Simulation summary

Within rev-vdW-DF2, PH3 on a distorted clean cubic TaN(100) surface (0.65 intact molecules per nm²) (remark: the same calculation in r2SCAN+rVV10 missed its lab check; the thin slab distorts; the surface is metastable, as it has a lower form) is found to have a ΔE_ads (negative means binding) of -0.95 eV.
The reaction AlH* + 2 F* → Al vacancy + AlHF2(g) at a top Al atom (originally bonded to 3 F and 3 O) on fluorinated α-Al2O3(0001) with 10.2×10¹⁴ F/cm² (for a reconstructed variant of the surface, lateral cell area 1.37 nm²) was studied in rev-vdW-DF2//r2SCAN+rVV10 (remark: not checked against measurements; a state may be metastable; the starting site has a lower form; the surface has many rebuilt forms, and lower ones may exist), where its desorption energy of the volatile etch product equals 3.83 eV.